monoclinic Sc1 Se4 Te1 (100) in C2/m, terminated by Se over Se and ScTe; r2SCAN+rVV10; energy per unit area to cleave the crystal: 21.5 meV/Å²; mean in-plane tensile surface stress: 0.4 N/m
triclinic Nd(NH2SO3)3·2H2O (010) in P-1, terminated by 3 H over NH2O, O, N, O, H, HSO, O, S, O and NHSO; r2SCAN+rVV10 (remark: 4f levels left out); energy per unit area to cleave the crystal: 32.0 meV/Å²; E − E_VBM of occupied surface states: 0.19 eV; empty surface state depth below E_C: 0.16 eV; mean in-plane tensile surface stress: 0.1 N/m
rhombohedral In1 Nb1 O3 (0001) in R-3, terminated by In over 3 O; DFT-r2SCAN; energy per unit area to cleave the crystal: 5.2 meV/Å²; mean in-plane tensile surface stress: 0.0 N/m
orthorhombic NpI3 (neptunium(III) iodide) in Cmcm, (010) facet, terminated by I over 2 I; r2SCAN+rVV10; energy per unit area to cleave the crystal: 15.7 meV/Å²; mean in-plane tensile surface stress: 0.0 N/m
orthorhombic ordered InSe0.75S0.25 (010) in Pmn21, terminated by 2 In over 2 Se; r2SCAN+rVV10; energy per unit area to cleave the crystal: 12.2 meV/Å²; mean in-plane tensile surface stress: -0.1 N/m
sudovikovite (platinum(IV) selenide), (0001) facet, terminated by Se over Pt; r2SCAN+rVV10; energy per unit area to cleave the crystal: 25.1 meV/Å²; mean in-plane tensile surface stress: 0.8 N/m
1T-hafnium(IV) sulfide (0001), terminated by S over Hf; r2SCAN+rVV10; energy per unit area to cleave the crystal: 19.2 meV/Å²; mean in-plane tensile surface stress: -0.1 N/m
MoO3-II in P21/m, (001) surface, ending in O over Mo; r2SCAN+rVV10; energy per unit area to cleave the crystal: 26.6 meV/Å²; mean in-plane tensile surface stress: 0.4 N/m
TaTe2 in C2/m, (001) surface, ending in 2 Te over Ta; r2SCAN+rVV10; energy per unit area to cleave the crystal: 22.1 meV/Å²; mean in-plane tensile surface stress: 0.1 N/m
rhombohedral O11 Ta2 W2 (0001) in R-3m, terminated by O over W; r2SCAN+rVV10; energy per unit area to cleave the crystal: 38.1 meV/Å²; mean in-plane tensile surface stress: -0.5 N/m
monoclinic C8H16FeN4Na2O4S2 (001) in P21/c, terminated by 2 H (out of CH2) over C (out of CH2), H, H, HN, H, H, CO, C, S, HO, N, C, Na2Fe, C, N, HO, S, C, CO, H, H, HN, H, H, CH2, CH2 and H; r2SCAN+rVV10; energy per unit area to cleave the crystal: 26.7 meV/Å²; mean in-plane tensile surface stress: 0.0 N/m
trigonal NiGa2S4 (nickel thiogallate) in P-3m1, (0001) facet, terminated by S over Ga; r2SCAN+rVV10; energy per unit area to cleave the crystal: 17.0 meV/Å²; mean in-plane tensile surface stress: 0.0 N/m
rhombohedral In3 Se3 Te1 (0001) in R-3, terminated by 3 Se over 3 In; r2SCAN+rVV10; energy per unit area to cleave the crystal: 18.2 meV/Å²; mean in-plane tensile surface stress: 0.1 N/m
MgPSe2S in C2/m, (001) surface, ending in 2 Se over S; r2SCAN+rVV10; energy per unit area to cleave the crystal: 16.0 meV/Å²; mean in-plane tensile surface stress: 0.0 N/m
trigonal Bi2 S6 Sr5 Te2 (0001) in P-3m1, terminated by Te over Bi; r2SCAN+rVV10; energy per unit area to cleave the crystal: 18.3 meV/Å²; mean in-plane tensile surface stress: 0.1 N/m
SmSI-type hafnium chloronitride (0001), terminated by Cl over Hf; r2SCAN+rVV10; energy per unit area to cleave the crystal: 16.5 meV/Å²; mean in-plane tensile surface stress: 0.0 N/m
hexagonal TaS2 (tantalum disulphide) in P63/mmc, (0001) facet, terminated by S over Ta; r2SCAN+rVV10; energy per unit area to cleave the crystal: 15.2 meV/Å²; mean in-plane tensile surface stress: -0.2 N/m
monoclinic Sb2Se3 (antimony(III) selenide) in P21/c, (010) facet, terminated by Se over Se and 2 Sb; r2SCAN+rVV10; energy per unit area to cleave the crystal: 25.3 meV/Å²; mean in-plane tensile surface stress: 0.0 N/m
orthorhombic Ge1 Sc1 Se3 (010) in Cmc21, terminated by Se over Se and Ge; r2SCAN+rVV10; energy per unit area to cleave the crystal: 17.8 meV/Å²; mean in-plane tensile surface stress: 0.1 N/m
rhombohedral S2 Sb2 Se1 (0001) in R-3m, terminated by S over Sb; r2SCAN+rVV10; energy per unit area to cleave the crystal: 18.9 meV/Å²; mean in-plane tensile surface stress: 0.2 N/m
Sb2S3 in P21/m, (101) surface, ending in S over Sb; r2SCAN+rVV10; energy per unit area to cleave the crystal: 24.4 meV/Å²; mean in-plane tensile surface stress: 0.0 N/m
trigonal Ga2 Mg2 S2 Se3 (0001) in P-3m1, terminated by Se over Ga; r2SCAN+rVV10; energy per unit area to cleave the crystal: 15.9 meV/Å²; mean in-plane tensile surface stress: 0.0 N/m
H5As3O10 in P-1, (010) surface, ending in H over O and H; r2SCAN+rVV10; energy per unit area to cleave the crystal: 39.0 meV/Å²; mean in-plane tensile surface stress: 0.1 N/m
stage-2 LiC12 (0001), terminated by 6 C over Li; r2SCAN+rVV10; energy per unit area to cleave the crystal: 29.7 meV/Å²; mean in-plane tensile surface stress: -0.1 N/m